Calculations on the Ti_Rh^{×} defect (site 1 of 2) in Ti2FeRh2CuAl2 (P-4m2) (vs. pure elements, 32 atoms/cell) with r²SCAN+rVV10 (remark: doubtful: it includes the strain energy of another functional's geometry) yield a formation energy of 2.26 eV.